compound, system, method, remark, result
gaseous HfF4(NHMe2), name: (dimethylamine)tetrafluorohafnium, ωB97M-V//ωB97X-D3(BJ), -, change in cation energy upon optimization from the neutral structure to loosely bound fragments -2.20 eV
gaseous SbH2Et, name: ethyldihydridoantimony, ωB97M-V//ωB97X-D3(BJ), -, positive-ion energy change on relaxing from the neutral's geometry -0.47 eV
gaseous HfI3, name: hafnium triiodide, ωB97M-V//ωB97X-D3(BJ), -, positive-ion energy change on relaxing from the neutral's geometry -0.09 eV
gaseous WF5Cl, name: chloropentafluorotungsten, ωB97M-V//ωB97X-D3(BJ), -, positive-ion energy change on relaxing from the neutral's geometry -1.28 eV; anion relaxation energy (E_relaxed − E_neutral geometry) -0.39 eV
gaseous YH(OEt)2, name: diethoxohydridoyttrium, ωB97M-V//ωB97X-D3(BJ), -, positive-ion energy change on relaxing from the neutral's geometry -0.60 eV; anion relaxation energy (E_relaxed − E_neutral geometry) -0.23 eV
gaseous PbOF, name: fluorooxolead, ωB97M-V//ωB97X-D3(BJ), a ground state's spin is unsure, positive-ion energy change on relaxing from the neutral's geometry -0.83 eV
gaseous (SiMe2OMe)2O, "name: 1,3-dimethoxytetramethyldisiloxane", ωB97M-V//ωB97X-D3(BJ), -, energy change on relaxation and rearrangement of the cation after vertical ionization -1.32 eV
gaseous RuOCl2, name: dichlorooxoruthenium, ωB97M-V//ωB97X-D3(BJ), a ground state's spin is unsure, positive-ion energy change on relaxing from the neutral's geometry -0.10 eV; anion relaxation energy (E_relaxed − E_neutral geometry) -0.31 eV
gaseous HfCl3(NH2), name: amidotrichlorohafnium, ωB97M-V//ωB97X-D3(BJ), -, positive-ion energy change on relaxing from the neutral's geometry -0.61 eV; anion relaxation energy (E_relaxed − E_neutral geometry) -0.68 eV
gaseous SnH2(py), name: dihydrido(pyridine)tin, ωB97M-V//ωB97X-D3(BJ), -, positive-ion energy change on relaxing from the neutral's geometry -0.59 eV; anion relaxation energy (E_relaxed − E_neutral geometry) -0.27 eV
gaseous HfF2(NH3), name: amminedifluorohafnium, ωB97M-V//ωB97X-D3(BJ), the spin-orbit correction may lower a closed shell slightly too much, "positive-ion energy change on relaxing from the neutral's geometry -0.39 eV; E_anion(relaxed, weakly bound fragments) − E_anion(neutral geometry) 0.00 eV"
gaseous Mo(CO)4(NH3), name: amminetetracarbonylmolybdenum, ωB97M-V//ωB97X-D3(BJ), -, positive-ion energy change on relaxing from the neutral's geometry -0.34 eV; anion relaxation energy (E_relaxed − E_neutral geometry) -0.12 eV
gaseous BMe3(OH2), name: aquatrimethylboron, ωB97M-V//ωB97X-D3(BJ), -, positive-ion energy change on relaxing from the neutral's geometry -1.40 eV
gaseous GaClI2, name: chlorodiiodogallium, ωB97M-V//ωB97X-D3(BJ), -, positive-ion energy change on relaxing from the neutral's geometry -0.48 eV; anion relaxation energy (E_relaxed − E_neutral geometry) -1.30 eV
gaseous Hf(SiMe3)(OMe)3, name: trimethoxo(trimethylsilyl)hafnium, ωB97M-V//ωB97X-D3(BJ), -, positive-ion energy change on relaxing from the neutral's geometry -0.72 eV
gaseous CrI3, name: chromium triiodide, ωB97M-V//ωB97X-D3(BJ), spin-contaminated, energy change on relaxation and rearrangement of the cation after vertical ionization -0.48 eV